Simulation summary

Within HSE06, interstitial Rh in α-Al2O3 (charge 0, spin 1/2, about C1 symmetry, nucleus: O with 4 Al at 1.91 to 2.06 Å and 1 Rh at 2.26 Å, 2.26 Å from the atom with the most spin) is found to have an isotropic ¹⁷O hyperfine coupling a of -58.3 MHz, an axial ¹⁷O hyperfine coupling b (A∥ = a + 2b) of -9.09 MHz, a quadrupole coupling eQVzz/h of ¹⁷O of 2.14 MHz, a field-gradient asymmetry η of 0.61, a net spin on the atom (in its Voronoi cell) of 0.058 electrons and a net s spin on the atom (in its PAW sphere) of 0.007 electrons. An O atom (bonded to 1 Ga and 2 Zn; 3.13 Å from the defect) at interstitial H (charge -1; as H on metal; nearest metals Zn at 1.6 Å, Ga at 2.1 Å, Ga at 2.4 Å, Zn at 3.0 Å and Zn at 3.1 Å) in amorphous oxide of Ga and Zn in the atomic ratio 1:1 was studied in r2SCAN (remark: such values missed their lab check; a learned potential made the glass; usually not the lowest form at this charge), where its quadrupole coupling C_Q of ¹⁷O equals 4.95 MHz and its field-gradient asymmetry η equals 0.72. Within ωB97M-V//ωB97X-D3(BJ), gaseous Ni(CH3C(O)O)Cl (remark: the singlet is spin-contaminated, so the true gap may be twice this) is found to have an energy of the singlet relative to the triplet of 42.6 kJ/mol. Interstitial As in CdMg3Te4 [P-43m] (an ordered alloy, with the pure elements as reservoirs) was studied in rev-vdW-DF2 with HSE06 band edges (remark: a lower state may be missing; not checked against measurements), where its formation energy with Fermi level in mid gap equals 2.32 eV and its most stable charge with Fermi level in mid gap equals 1 e.